Simulation summary

Task: estimate the r2SCAN meta-GGA result for PtIrO4 in Cmmm.
Answer: V/N 11 A^3/atom

Q: What does r2SCAN+rVV10 give for NbBr3 (niobium tribromide) in P63/mcm?
A: The V/N is 29 A^3/atom.